{"compound": "Ba6In2ON", "space_group": "Fm-3m", "method": "GGA-PBEsol", "mean density of states in a window of roughly ±0.4 eV centred on E_F [states/eV per atom]": 0.830, "Voigt–Reuss–Hill shear modulus [GPa]": 17.23, "Young's modulus (Voigt–Reuss–Hill average) [GPa]": 44.50, "highest Gamma-point phonon wavenumber of the calculated cell [cm⁻¹]": 288.0, "ν_VRH": 0.291, "v_L (polycrystal) [km/s]": 3.248}